Computed values

We ran r2SCAN+rVV10 on ordered AlSb$_{0.5}$As$_{0.5}$ (P$\bar{4}$m2, tetragonal) and found that its shear modulus is 37.5 GPa, its Young's modulus is 94.6 GPa, its Poisson ratio is 0.26, its density is 4.03 g/cm³, its hydrostatic bulk modulus is 65.9 GPa and its universal anisotropy index is 0.48.
We ran r2SCAN meta-GGA on B1 ZrN and found that its shear modulus is 157 GPa, its Young's modulus is 392 GPa, its Poisson ratio is 0.25, its density is 7.25 g/cm³, its hydrostatic bulk modulus is 264 GPa and its universal anisotropy index is 0.38. As measured, ZrN (Fm-3m) has a shear modulus of 160 GPa, a Young's modulus of 510 GPa (fcc), a Poisson's ratio of 0.25, a density of 7.349 g/cm³ (NaCl type, X-ray density) and a bulk modulus of 248 GPa.
We ran r2SCAN meta-GGA on Pt$_3$Cu$_2$Ga (Cmmm, orthorhombic) and found that its shear modulus is 65.2 GPa, its Young's modulus is 177 GPa, its Poisson ratio is 0.36, its density is 15.7 g/cm³, its hydrostatic bulk modulus is 210 GPa and its universal anisotropy index is 1.1.
When SnB$_4$S$_7$ (Pmn2$_1$, orthorhombic) is calculated with r2SCAN meta-GGA, the shear modulus is 53.4 GPa, the Young's modulus is 123 GPa, the Poisson ratio is 0.15, the density is 3.28 g/cm³, the hydrostatic bulk modulus is 58.8 GPa and the universal anisotropy index is 0.18.
We ran r2SCAN+rVV10 on α-ZnCl$_2$ and found that its shear modulus is 9.4 GPa, its Young's modulus is 23.8 GPa, its Poisson ratio is 0.26, its density is 3.14 g/cm³, its hydrostatic bulk modulus is 15.5 GPa and its universal anisotropy index is 1.8. Measurements on it find a density of 2.91 g/cm³ (α). Measurements on ZnCl2 (distorted CdI2 type) find a bulk modulus of 45 GPa (high-pressure form).
We ran r2SCAN+rVV10 on CaTeO$_3$ (Pca2$_1$, orthorhombic) and found that its shear modulus is 16.6 GPa, its Young's modulus is 42.0 GPa, its Poisson ratio is 0.27, its density is 4.26 g/cm³, its hydrostatic bulk modulus is 28.0 GPa and its universal anisotropy index is 1.4.
When SrMnCoP$_2$ (I$\bar{4}$m2, tetragonal) is calculated with r2SCAN meta-GGA, the shear modulus is 44.8 GPa, the Young's modulus is 109 GPa, the Poisson ratio is 0.22, the density is 4.93 g/cm³, the hydrostatic bulk modulus is 64.4 GPa and the universal anisotropy index is 0.51.
When Co$_2$NiRh (I$\bar{4}$m2, tetragonal) is calculated with r2SCAN meta-GGA, the shear modulus is 94.4 GPa, the Young's modulus is 248 GPa, the Poisson ratio is 0.31, the density is 9.92 g/cm³, the hydrostatic bulk modulus is 220 GPa and the universal anisotropy index is 1.2.